Computed values

Crystal; Case; Functional; Remark; a [angstrom]; c-axis lattice constant [angstrom]
AlN:Mg,Zr (8.33 and 8.33 cat%, respectively), layered hexagonal structure with the layers fixed flat; epitaxial constraint: wurtzite-phase (0001), biaxial strain +2%, single quasirandom configuration, Al₄₀Mg₄Zr₄N₄₈; PBEsol; not checked against measurements; 3.246; 4.381